Computed values

the aqueous conversion of [Hf(C2H5O2)(OH)3(H2O)] (distorted octahedral, singlet, ligand bound by 1 alcohol O and 1 alcohol OH, protonated at coordinated alcohol O) to [Hf(C2H5O2)(OH)3(H2O)2] (octahedral, singlet, ligand bound by 1 alcohol O, protonated at alcohol O) (balanced by liquid water; ligand, in any protonation state: ethylene glycol) was studied in ωB97M-V/SMD//B3LYP-D4 with no outer waters (remark: not checked against measurements), where its change in standard Gibbs free energy at 25 °C equals 8.1 kJ/mol.

the aqueous conversion of [MoCl3(OH)(H2O)2] (octahedral, triplet) to [MoCl3(OH)(H2O)2] (octahedral, singlet) was studied in LC-ωPBE-D3(BJ)/SMD//B3LYP-D4 with no outer waters (remark: not checked against measurements), where its change in standard Gibbs free energy at 25 °C equals 84.9 kJ/mol.

Within r²SCAN-D4/SMD//B3LYP-D4 with no outer waters, the aqueous conversion of [Ru(OH)4(H2O)2]⁻ (octahedral, doublet) to [Ru(OH)4]⁻ (square planar, quartet) (balancing H2O in the liquid state) (remark: not checked against measurements) is found to have a change in standard Gibbs free energy at 25 °C of -45.1 kJ/mol.

the aqueous conversion of [Si(C3H2O4)(OH)3]⁻ (trigonal bipyramidal, singlet, ligand bound by 2 carboxyl O) to [Si(C3H2O4)(OH)3]⁻ (tetrahedral, singlet, ligand bound by 1 carboxyl O) (ligand, in any protonation state: malonate) was studied in ωB97M-V/SMD//B3LYP-D4 with 12 explicit outer waters and a learned potential's vibrations (remark: not checked against measurements; unsure by about 10 kJ/mol), where its change in standard Gibbs free energy at 25 °C equals 24.0 kJ/mol.

Within PBE0-D3(BJ)/SMD//B3LYP-D4 with no outer waters, the aqueous conversion of [MoO2(C6H5O3)(OH)(H2O)] (distorted octahedral, singlet, ligand bound by 1 carbonyl O and 1 phenolic O) to [MoO2(C6H5O3)(OH)] (trigonal bipyramidal, singlet, ligand bound by 1 carbonyl O and 1 phenolic O) (balanced by liquid water; ligand, in any protonation state: maltolate) (remark: not checked against measurements) is found to have a change in standard Gibbs free energy at 25 °C of -1.3 kJ/mol.

Within LC-ωPBE-D3(BJ)/SMD//B3LYP-D4 with no outer waters, the aqueous conversion of [Sb(OH)4]⁻ (seesaw, singlet) to [SbO(OH)2]⁻ (trigonal pyramidal, singlet) (balanced by liquid water) (remark: not checked against measurements) is found to have a change in standard Gibbs free energy at 25 °C of 11.3 kJ/mol.

Within ωB97M-V/SMD//B3LYP-D4 with 12 explicit outer waters and a learned potential's vibrations, the aqueous conversion of [In(C6H5O2)(H2O)5]²⁺ (octahedral, singlet, ligand bound by 1 phenolic O, protonated at phenolic O) to [In(C6H5O2)(H2O)6]²⁺ (pentagonal bipyramidal, singlet, ligand bound by 1 phenolic O, protonated at phenolic O) (balanced by liquid water; ligand, in any protonation state: catecholate) (remark: not checked against measurements; unsure by about 10 kJ/mol) is found to have a change in standard Gibbs free energy at 25 °C of 44.0 kJ/mol.

Within r²SCAN-D4/SMD//B3LYP-D4 with no outer waters, the aqueous conversion of [Co(C2H7NO)2(H2O)2]²⁺ (octahedral, quartet, ligand bound by 2 alcohol OH and 2 amine N, protonated at coordinated alcohol O ×2) to [Co(C2H7NO)2(H2O)4]²⁺ (octahedral, quartet, ligand bound by 2 amine N, protonated at alcohol O ×2) (balanced by liquid water; ligand, in any protonation state: ethanolamine) (remark: not checked against measurements) is found to have a change in standard Gibbs free energy at 25 °C of 39.3 kJ/mol.

the aqueous conversion of [Hf(C3H2O4)2(H2O)3] (distorted pentagonal bipyramidal, singlet, ligand bound by 4 carboxyl O) to [Hf(C3H2O4)(C3H3O4)(OH)(H2O)2] (pentagonal bipyramidal, singlet, ligand bound by 4 carboxyl O, protonated at carboxyl O) (balanced by liquid water; ligand, in any protonation state: malonate) was studied in PBE0-D3(BJ)/SMD//B3LYP-D4 with no outer waters (remark: not checked against measurements), where its change in standard Gibbs free energy at 25 °C equals 5.9 kJ/mol.

Within LC-ωPBE-D3(BJ)/SMD//B3LYP-D4 with no outer waters, the aqueous conversion of [Zr(NO3)(OH)(H2O)5]²⁺ (dodecahedral, singlet, ligand bound by 2 O) to [Zr(NO3)(OH)(H2O)4]²⁺ (pentagonal bipyramidal, singlet, ligand bound by 2 O) (balanced by liquid water; ligand, in any protonation state: nitrate) (remark: not checked against measurements) is found to have a change in standard Gibbs free energy at 25 °C of -4.8 kJ/mol.

the aqueous conversion of [Zr(C2O4)2(H2O)4] (square antiprismatic, singlet, ligand bound by 4 carboxyl O) to [Zr(C2O4)2(H2O)5] (tricapped trigonal prismatic, singlet, ligand bound by 4 carboxyl O) (balanced by liquid water; ligand, in any protonation state: oxalate) was studied in r²SCAN-D4/SMD//B3LYP-D4 with no outer waters (remark: not checked against measurements), where its change in standard Gibbs free energy at 25 °C equals 29.1 kJ/mol.

Within ωB97M-V/SMD//B3LYP-D4 with no outer waters, the aqueous conversion of [WO2(H3SiO4)(OH)(H2O)2] (distorted octahedral, singlet, ligand bound by 1 O, protonated at O ×3) to [WO(H3SiO4)(OH)3(H2O)] (octahedral, singlet, ligand bound by 1 O, protonated at O ×3) (balanced by liquid water; ligand, in any protonation state: silicate) (remark: not checked against measurements) is found to have a change in standard Gibbs free energy at 25 °C of 14.0 kJ/mol.

the aqueous conversion of [Mn(NH3)(H2O)6]²⁺ (pentagonal bipyramidal, sextet) to [Mn(NH3)(H2O)5]²⁺ (octahedral, sextet) (balancing H2O in the liquid state) was studied in PBE0-D3(BJ)/SMD//B3LYP-D4 with no outer waters (remark: not checked against measurements), where its change in standard Gibbs free energy at 25 °C equals -25.2 kJ/mol.

the aqueous conversion of [Co(S2O3)(H2O)5] (octahedral, quartet, ligand bound by 1 S) to [Co(S2O3)(H2O)4] (octahedral, quartet, ligand bound by 1 S and 1 sulfuryl O) (balanced by liquid water; ligand, in any protonation state: thiosulfate) was studied in r²SCAN-D4/SMD//B3LYP-D4 with no outer waters (remark: not checked against measurements), where its change in standard Gibbs free energy at 25 °C equals 6.2 kJ/mol.

the aqueous conversion of [Hf(C2H3O2)(OH)5]²⁻ (distorted pentagonal bipyramidal, singlet, ligand bound by 2 carboxyl O) to [Hf(C2H3O2)(OH)5(H2O)]²⁻ (pentagonal bipyramidal, singlet, ligand bound by 1 carboxyl O) (balanced by liquid water; ligand, in any protonation state: acetate) was studied in ωB97M-V/SMD//B3LYP-D4 with no outer waters (remark: not checked against measurements), where its change in standard Gibbs free energy at 25 °C equals 26.8 kJ/mol.

the aqueous conversion of [MoCl3(OH)2(H2O)]⁻ (octahedral, triplet) to [MoOCl3(H2O)2]⁻ (octahedral, singlet) (balancing H2O in the liquid state) was studied in ωB97M-V/SMD//B3LYP-D4 with 12 explicit outer waters and a learned potential's vibrations (remark: not checked against measurements; unsure by about 10 kJ/mol), where its change in standard Gibbs free energy at 25 °C equals 8.0 kJ/mol.

the aqueous conversion of [Fe(CN)2(H2O)4]⁺ (octahedral, sextet, ligand bound by 2 C) to [Fe(CN)(HCN)(OH)(H2O)3]⁺ (octahedral, sextet, ligand bound by 1 C and 1 N, protonated at C) (balanced by liquid water; ligand, in any protonation state: cyanide) was studied in r²SCAN-D4/SMD//B3LYP-D4 with no outer waters (remark: not checked against measurements), where its change in standard Gibbs free energy at 25 °C equals -17.2 kJ/mol.

the aqueous conversion of [Cu(C3H2O4)2(H2O)]²⁻ (square pyramidal, doublet, ligand bound by 4 carboxyl O) to [Cu(C3H2O4)2(H2O)2]²⁻ (square pyramidal, doublet, ligand bound by 3 carboxyl O) (balanced by liquid water; ligand, in any protonation state: malonate) was studied in LC-ωPBE-D3(BJ)/SMD//B3LYP-D4 with no outer waters (remark: not checked against measurements), where its change in standard Gibbs free energy at 25 °C equals 27.3 kJ/mol.

Within r²SCAN-D4/SMD//B3LYP-D4 with no outer waters, the aqueous conversion of [WO2(C4H4O6)(OH)]⁻ (distorted octahedral, singlet, ligand bound by 1 alcohol O and 2 carboxyl O, protonated at alcohol O and carboxyl O) to [WO(C4H3O6)(OH)2]⁻ (octahedral, singlet, ligand bound by 2 alcohol O and 1 carboxyl O, protonated at carboxyl O) (balanced by liquid water; ligand, in any protonation state: L-tartrate) (remark: not checked against measurements) is found to have a change in standard Gibbs free energy at 25 °C of -2.4 kJ/mol.

Within ωB97M-V/SMD//B3LYP-D4 with 12 explicit outer waters and a learned potential's vibrations, the aqueous conversion of [MoO2(C2H3O3)(OH)(H2O)] (octahedral, singlet, ligand bound by 1 alcohol OH and 1 carboxyl O, protonated at coordinated alcohol O) to [MoO2(C2H2O3)(H2O)2] (octahedral, singlet, ligand bound by 1 alcohol O and 1 carboxyl O) (balanced by liquid water; ligand, in any protonation state: glycolate) (remark: not checked against measurements; unsure by about 10 kJ/mol) is found to have a change in standard Gibbs free energy at 25 °C of 13.0 kJ/mol.

the aqueous conversion of [La(OH)2(H2O)6]⁺ (square antiprismatic, singlet) to [La(OH)2(H2O)5]⁺ (capped trigonal prismatic, singlet) (balancing H2O in the liquid state) was studied in ωB97M-V/SMD//B3LYP-D4 with 12 explicit outer waters and a learned potential's vibrations (remark: not checked against measurements; unsure by about 10 kJ/mol), where its change in standard Gibbs free energy at 25 °C equals 29.0 kJ/mol.

Within LC-ωPBE-D3(BJ)/SMD//B3LYP-D4 with no outer waters, the aqueous conversion of [Sc(NH2OH)(H2O)6]³⁺ (capped octahedral, singlet, ligand bound by 1 O on N, protonated at amine N) to [Sc(NH2OH)(H2O)5]³⁺ (octahedral, singlet, ligand bound by 1 O on N, protonated at amine N) (balanced by liquid water; ligand, in any protonation state: hydroxylamine) (remark: not checked against measurements) is found to have a change in standard Gibbs free energy at 25 °C of -8.1 kJ/mol.

Within PBE0-D3(BJ)/SMD//B3LYP-D4 with no outer waters, the aqueous conversion of [Ru(C2H5O7P2)(H2O)4] (octahedral, doublet, ligand bound by 2 phosphoryl O, protonated at alcohol O and phosphoryl O) to [Ru(C2H6O7P2)(OH)(H2O)3] (octahedral, doublet, ligand bound by 2 phosphoryl O, protonated at alcohol O and phosphoryl O ×2) (balanced by liquid water; ligand, in any protonation state: 1-hydroxyethane-1,1-diphosphonate) (remark: not checked against measurements) is found to have a change in standard Gibbs free energy at 25 °C of 6.2 kJ/mol.

Within LC-ωPBE-D3(BJ)/SMD//B3LYP-D4 with no outer waters, the aqueous conversion of [Cd(C2O4)(H2O)4] (octahedral, singlet, ligand bound by 2 carboxyl O) to [Cd(C2O4)(H2O)5] (pentagonal bipyramidal, singlet, ligand bound by 2 carboxyl O) (balanced by liquid water; ligand, in any protonation state: oxalate) (remark: not checked against measurements) is found to have a change in standard Gibbs free energy at 25 °C of 10.5 kJ/mol.

Within ωB97M-V/SMD//B3LYP-D4 with no outer waters, the aqueous conversion of [Ti(C3H4O3)(OH)2(H2O)2] (distorted octahedral, singlet, ligand bound by 1 alcohol O and 1 carboxyl O) to [Ti(C3H4O3)(OH)2(H2O)] (trigonal bipyramidal, singlet, ligand bound by 1 alcohol O and 1 carboxyl O) (balanced by liquid water; ligand, in any protonation state: L-lactate) (remark: not checked against measurements) is found to have a change in standard Gibbs free energy at 25 °C of 7.3 kJ/mol.

Within LC-ωPBE-D3(BJ)/SMD//B3LYP-D4 with no outer waters, the aqueous conversion of [Hf(C6H4O2)(OH)3(H2O)]⁻ (distorted octahedral, singlet, ligand bound by 2 phenolic O) to [Hf(C6H4O2)(OH)3]⁻ (trigonal bipyramidal, singlet, ligand bound by 2 phenolic O) (balanced by liquid water; ligand, in any protonation state: catecholate) (remark: not checked against measurements) is found to have a change in standard Gibbs free energy at 25 °C of 9.3 kJ/mol.

the aqueous conversion of [Hf(C3H2O4)(OH)2(H2O)3] (distorted pentagonal bipyramidal, singlet, ligand bound by 2 carboxyl O) to [Hf(C3H2O4)(OH)2(H2O)2] (octahedral, singlet, ligand bound by 2 carboxyl O) (balanced by liquid water; ligand, in any protonation state: malonate) was studied in r²SCAN-D4/SMD//B3LYP-D4 with no outer waters (remark: not checked against measurements), where its change in standard Gibbs free energy at 25 °C equals -9.0 kJ/mol.

Within LC-ωPBE-D3(BJ)/SMD//B3LYP-D4 with no outer waters, the aqueous conversion of [MgF(OH)(H2O)4] (distorted octahedral, singlet) to [MgF(OH)(H2O)2] (tetrahedral, singlet) (balancing H2O in the liquid state) (remark: not checked against measurements) is found to have a change in standard Gibbs free energy at 25 °C of -10.0 kJ/mol.

the aqueous conversion of [Hf(NO2)(OH)3(H2O)2] (distorted octahedral, singlet, ligand bound by 1 O) to [Hf(NO2)(OH)3(H2O)3] (pentagonal bipyramidal, singlet, ligand bound by 1 N) (balanced by liquid water; ligand, in any protonation state: nitrite) was studied in ωB97M-V/SMD//B3LYP-D4 with no outer waters (remark: not checked against measurements), where its change in standard Gibbs free energy at 25 °C equals 36.7 kJ/mol.

the aqueous conversion of [FeCl2(OH)(H2O)2] (trigonal bipyramidal, sextet) to [FeCl2(OH)(H2O)3] (octahedral, sextet) (balanced by liquid water) was studied in ωB97M-V/SMD//B3LYP-D4 with 12 explicit outer waters and a learned potential's vibrations (remark: not checked against measurements; unsure by about 10 kJ/mol), where its change in standard Gibbs free energy at 25 °C equals 5.0 kJ/mol.

the aqueous conversion of [Y(NH3)(H2O)7]³⁺ (square antiprismatic, singlet) to [Y(NH3)(H2O)6]³⁺ (capped trigonal prismatic, singlet) (balancing H2O in the liquid state) was studied in LC-ωPBE-D3(BJ)/SMD//B3LYP-D4 with no outer waters (remark: not checked against measurements), where its change in standard Gibbs free energy at 25 °C equals 5.6 kJ/mol.

Within ωB97M-V/SMD//B3LYP-D4 with 12 explicit outer waters and a learned potential's vibrations, the aqueous conversion of C3H4O4 (singlet, protonated at carboxyl O ×2) to C3H4O4 (singlet, closed by a hydrogen bond from an acidic OH to another of its oxygens, protonated at carboxyl O ×2) (ligand, in any protonation state: malonate) (remark: not checked against measurements; unsure by about 10 kJ/mol) is found to have a change in standard Gibbs free energy at 25 °C of 7.0 kJ/mol.